{"formula": "SrSiV2O8", "sg": "P-3, No. 147", "xc": "HISS", "computed band-gap energy [eV]": 5.2}
{"formula": "InBN2", "sg": "I-42d, No. 122", "case": "(110) slab, thickness t = 4.8 Å", "xc": "GGA-PBEsol", "computed band-gap energy [eV]": 0.4}